Compound; Case; Functional; Remark; Result
bare α-quartz SiO2(0001), closed by siloxane bridges; "surface O atom (bonded to 2 Si; 0.1 Å below the surface's top heavy atom; one of 21 alike)"; PBEsol ΔSCF on r2SCAN+rVV10 geometries; its lab check passed, but had no case like this; "core-level O 1s binding energy (from the vacuum level, calibrated to one measured line) 538.63 eV; core-level O 1s binding-energy shift (relative to the substrate's own line) 0.35 eV"
hydroxylated monoclinic HfO2(001), with 7.6 bridging OH per nm²; "surface O atom (bonded to 2 Hf, and to Hf of the adsorbate; 0.7 Å below the adsorbate-free surface's top heavy atom) beside the adsorbed product of the step O-Hf(NEtMe)3* + H2O → O-Hf(NEtMe)2(OH)* + HNEtMe (earlier: Hf(NEtMe)4 binds at O-H and loses NEtMe as HNEtMe), coverage 0.95 per nm²"; HSE06 ΔSCF on r2SCAN+rVV10 geometries; "its lab check passed, but had no case like this; the product may have lower forms"; "core-level O 1s binding energy (from the vacuum level of the adsorbate-free surface, calibrated to one measured line) 534.79 eV; core-level O 1s binding-energy shift (relative to the substrate's own line) -0.52 eV"